At the PBEsol level, PbIn2O4 (Fd-3m) shows a ν_VRH of 0.407, an isotropic aggregate VP of 4.526 km/s, an aggregate shear-wave velocity VS of 1.792 km/s, a Debye temperature derived from elastic moduli of 244.6 K and a harmonic mean of the directional hole effective masses of 1.319 mₑ. According to r2SCAN, TaIrCu4 (No. 216) has a ν_VRH of 0.315, an isotropic aggregate VP of 5.147 km/s, an aggregate shear-wave velocity VS of 2.676 km/s and a Debye temperature derived from elastic moduli of 383.6 K. According to r2SCAN, Cs2NaGaBr6 (Fm-3m) has a ν_VRH of 0.256, an isotropic aggregate VP of 2.887 km/s, an aggregate shear-wave velocity VS of 1.654 km/s and a Debye temperature derived from elastic moduli of 170.7 K. According to r2SCAN, barium titanium sulfide (BaTiS3) (No. 221) has a ν_VRH of 0.274, an isotropic aggregate VP of 5.734 km/s, an aggregate shear-wave velocity VS of 3.200 km/s and a Debye temperature derived from elastic moduli of 376.3 K. According to PBEsol, SrSiS3 (Pm-3m) has a ν_VRH of 0.268, an isotropic aggregate VP of 6.117 km/s, an aggregate shear-wave velocity VS of 3.444 km/s and a Debye temperature derived from elastic moduli of 422.5 K. At the PBEsol+U level, Sr3PbO4 (No. 221) (fixed Sr3CaO4 cell) shows a ν_VRH of 0.288, an isotropic aggregate VP of 5.383 km/s, an aggregate shear-wave velocity VS of 2.938 km/s and a Debye temperature derived from elastic moduli of 386.5 K. According to LDA, Cr3Sn (Pm-3n) has a ν_VRH of 0.312, an isotropic aggregate VP of 6.431 km/s, an aggregate shear-wave velocity VS of 3.364 km/s and a Debye temperature derived from elastic moduli of 478.0 K. Experimentally, HfNiSn (F-43m) has a Poisson's ratio of 0.223 (half-Heusler, polycrystal, RUS). At the PBEsol level, half-Heusler hafnium nickel tin (No. 216) shows a ν_VRH of 0.248, an isotropic aggregate VP of 4.840 km/s, an aggregate shear-wave velocity VS of 2.801 km/s and a Debye temperature derived from elastic moduli of 351.1 K. At the r2SCAN level, Sr4Ga6O12S (No. 217) shows a ν_VRH of 0.394, an isotropic aggregate VP of 5.328 km/s, an aggregate shear-wave velocity VS of 2.225 km/s and a Debye temperature derived from elastic moduli of 282.2 K. At the r2SCAN level, Ta7Ge (No. 200) (fixed V7Ge cell) shows a ν_VRH of 0.351, an isotropic aggregate VP of 6.030 km/s, an aggregate shear-wave velocity VS of 2.889 km/s and a Debye temperature derived from elastic moduli of 408.1 K. According to PBEsol, RaO (Fm-3m) has a ν_VRH of 0.298, an isotropic aggregate VP of 3.588 km/s, an aggregate shear-wave velocity VS of 1.925 km/s and a Debye temperature derived from elastic moduli of 225.6 K. According to PBEsol, GdCoGe3 (No. 31) has a ν_VRH of 0.253, an isotropic aggregate VP of 4.762 km/s, an aggregate shear-wave velocity VS of 2.739 km/s and a Debye temperature derived from elastic moduli of 347.8 K. According to LDA, MgHf3N (No. 221) has a ν_VRH of 0.286, an isotropic aggregate VP of 4.854 km/s, an aggregate shear-wave velocity VS of 2.659 km/s and a Debye temperature derived from elastic moduli of 344.5 K. According to HSE06, Cs2PdF6 (Fm-3m) (on the lattice of Fr2PdF6) has a ν_VRH of 0.285, an isotropic aggregate VP of 2.117 km/s, an aggregate shear-wave velocity VS of 1.160 km/s and a Debye temperature derived from elastic moduli of 136.5 K. At the PBEsol level, RbAlS2 (No. 84) shows a ν_VRH of 0.286, an isotropic aggregate VP of 2.879 km/s, an aggregate shear-wave velocity VS of 1.576 km/s and a Debye temperature derived from elastic moduli of 157.1 K. At the r2SCAN level, LaPt4Ag (F-43m) shows a ν_VRH of 0.332, an isotropic aggregate VP of 4.085 km/s, an aggregate shear-wave velocity VS of 2.047 km/s and a Debye temperature derived from elastic moduli of 258.2 K. At the LDA level, SiH4 (I-43m) shows a ν_VRH of 0.313. According to r2SCAN, Ce3FeIn (No. 221) has a ν_VRH of 0.343, an isotropic aggregate VP of 3.605 km/s, an aggregate shear-wave velocity VS of 1.765 km/s and a Debye temperature derived from elastic moduli of 199.4 K. At the PBEsol level, SrGeCl6 (Fm-3m) shows a ν_VRH of 0.354. At the r2SCAN level, BiInF6 (No. 148) (remark: doubtful: two programs disagree under PBEsol) shows a ν_VRH of 0.161. According to vdW-DF-cx, CaGeTe2 (No. 123) has a ν_VRH of 0.268, an isotropic aggregate VP of 3.906 km/s, an aggregate shear-wave velocity VS of 2.198 km/s and a Debye temperature derived from elastic moduli of 235.8 K. At the PBEsol level, NbRh4Al (No. 216) (fixed NbCo4Al cell) shows a ν_VRH of 0.366, an isotropic aggregate VP of 8.419 km/s, an aggregate shear-wave velocity VS of 3.868 km/s and a Debye temperature derived from elastic moduli of 570.4 K. At the r2SCAN level, Lu3PbC (Pm-3m) shows a ν_VRH of 0.195, an isotropic aggregate VP of 4.040 km/s, an aggregate shear-wave velocity VS of 2.486 km/s and a Debye temperature derived from elastic moduli of 293.1 K. According to PBEsol, Ba4AsS3 (Pm-3m) has a ν_VRH of 0.291, an isotropic aggregate VP of 3.932 km/s, an aggregate shear-wave velocity VS of 2.134 km/s and a Debye temperature derived from elastic moduli of 221.9 K.